First-principles data

Task: estimate the r²SCAN+rVV10 result for HgGeSe (Cmme).
Answer: D_calc 8.23 g cm⁻³, energy relative to competing phases 94 meV/atom, E_coh per atom 2.58 eV atom⁻¹ and total density of states (TDOS) at EF 0.15 per eV per atom

Task: estimate the r²SCAN result for Sr₂Al₇Ge (P4mm).
Answer: α²F-weighted log-average phonon energy from r2SCAN 15.7 meV, clean-limit London penetration depth (r2SCAN) 51 nm, ξ_clean (r²SCAN) 835 nm and twice the first moment of the Eliashberg function α²F(ω) in r2SCAN 230 meV²

Q: What does Meep, on PBEsol give for Bi₆NbO₁₂ (R3̄) (gap: HSE06, wavelength: 365, period: 100, width: 30, height: 150)?
A: The wire-grid PER at 365 nm is 14.7 dB and the WGP transmission T (λ = 365 nm) is 75 %.

Task: estimate the r²SCAN result for DyNi3Be2 (P6/mmm).
Answer: modulus of rigidity 84 GPa and E-modulus 212 GPa

Task: estimate the Boltzmann equation in r²SCAN result for Pb₂OSe (C2/c) (temperature: 300, grain: 20).
Answer: mean relative phonon linewidth at room temperature (BTE, r2SCAN) 10.88 %

Q: What does r²SCAN give for the (001) surface of Th2Cu7Al3 (P2/m)?
A: The surface energy γ is 1.50 J/m2.

Q: What does isotropic Eliashberg theory in r²SCAN give for Zr₂InN MAX phase?
A: The Tc from the isotropic Eliashberg equations using r2SCAN with any SOC correction applied is 0.5 K.

Task: estimate the Boltzmann equation in r²SCAN, with N's mass set to 28 result for ZnIn2GeN4 (Pmn21) (temperature: 300, mass of: N, mass: 28.0).
Answer: r2SCAN Boltzmann-transport lattice thermal conductivity κ_lat at room temperature, averaged over x, y and z, with the mass of one element artificially changed 27.12 W/(m K), largest eigenvalue of κ_lat (r2SCAN, phonon BTE, T = 300 K, one element's mass altered) 29.65 W/(m K), lowest directional κL at room temperature (r2SCAN, phonon BTE, mass of one element altered) 25.41 W/(m K), lattice thermal conductivity anisotropy κ_max/κ_min at room temperature with one element's mass changed (BTE, r2SCAN) 1.17, κ_lat (avg., isotopically pure, 300 K, r2SCAN-BTE, mass of one element modified) 27.55 W/(m K) and average frequency-normalised phonon broadening at room temperature from Boltzmann transport in r2SCAN with a modified mass for one element 0.71 %

Task: estimate the r²SCAN result for CaMgF₄ (C2/c).
Answer: volume 12.2 Å3/atom

Q: What does r²SCAN+rVV10 with independent particles and HSE06's gap, at 589 nm give for Mg₂TeSe (R3m)?
A: The optical birefringence at λ = 589 nm (provided ħω is below the direct bandgap) is 0.010 and the refractive index at 589 nm (for photon energies below the direct gap) is 2.31.

Task: estimate the r²SCAN+DMFT at 600 K with a fixed double counting result for L10 MnGa (P4/mmm).
Answer: relative resistivity variation (assumed scattering rate 1/τ → 0.1/τ) 2 %, DMFT power factor in the paramagnetic state at 600 K 0.0 μW/(cm K²) and paramagnetic DMFT electronic thermal conductivity at 600 K 8.1 W/(m K)

Task: estimate the r²SCAN+rVV10 result for Cs₂SiS₃ (C2/m).
Answer: K0 19 GPa

Task: estimate the r²SCAN+rVV10 result for calcium iodide (P3̄m1).
Answer: lattice thermal conductivity along the most conductive direction at room temperature (BTE, r2SCAN) 3.04 W/(m K)

Q: What does r²SCAN give for LuZn₃P₃ (P6₃/mmc)?
A: The formation energy per atom is -0.71 eV atom⁻¹.

Q: What does r²SCAN give for Fe₆SiB₂ (Immm)?
A: The volume is 10.0 Å3/atom.

Q: What does the bands' velocities (r²SCAN, with PBEsol's spin-orbit correction) give for MgHf₃N₄ (Pm3̄m)?
A: The r²SCAN intraband plasma frequency with spin-orbit coupling correction, if any is 6.68 eV.

Task: estimate the r²SCAN result for Al2SiO5 (I41/amd).
Answer: lattice thermal conductivity along the most conductive direction at room temperature (BTE, r2SCAN) 23.87 W/(m K)

Task: estimate the r²SCAN result for Zn₄TeSe₂S (R3m) (temperature: 300).
Answer: lattice thermal conductivity along the most conductive direction at room temperature (BTE, r2SCAN) 10.72 W/(m K), mean κ_lat at room temperature with no phonon–isotope scattering (r2SCAN phonon BTE) 10.43 W/(m K), relative weight of four-phonon processes in the scattering of heat-conducting phonons at room temperature (r2SCAN Boltzmann transport) 14.2 %, phonon mean free path at 50% cumulative lattice thermal conductivity at room temperature (BTE, r2SCAN) 126.6 nm, aa component of the lattice thermal conductivity tensor at room temperature (BTE with r2SCAN force constants) 10.72 W/(m K) and component of the lattice thermal conductivity tensor along b at room temperature (DFT-r2SCAN, BTE) 10.72 W/(m K)

Task: estimate the DD-r²SCANH with spin-orbit coupling result for Sc₄Ga₄O₁₁ (P1).
Answer: calculated energy gap 3.37 eV

Q: What does r²SCAN, with independent particles give for Pr2Ga2Ge (Immm)?
A: The optical constant k of the film at 365 nm is 3.02 and the Re(ñ) of the film at 365 nm is 2.38.

Task: estimate the r²SCAN+rVV10 result for AgAlSnSe₄ (I4̄).
Answer: D_calc 5.06 g cm⁻³, energy relative to competing phases 14 meV/atom and E_coh per atom 3.61 eV atom⁻¹

Q: What does Boltzmann equation in r²SCAN+rVV10 give for Ba₂CaAs₂ (Ibam)?
A: The fractional contribution of intermode tunnelling to κph at room temperature from the phonon Boltzmann equation in r2SCAN is 9.30 %, the lattice thermal conductivity anisotropy κ_max/κ_min at room temperature (dispersion-corrected r2SCAN) is 1.5, the vdW-corrected r2SCAN phonon thermal conductivity κph in the direction of poorest heat conduction at room temperature is 1.11 W/(m K), the mean fractional phonon linewidth ⟨Γ/ω⟩ at room temperature from vdW-corrected r²SCAN is 2.8 % and the lattice thermal conductivity (κxx + κyy + κzz)/3 at room temperature (r2SCAN, BTE) is 1.40 W/(m K).

Task: estimate the r²SCAN result for zirconium thallium carbide MAX phase.
Answer: K0 125 GPa

Q: What does r²SCAN give for Hg₂SiSe₄ (I4̄2m)?
A: The optical dielectric constant calculated with r2SCAN is 7.93.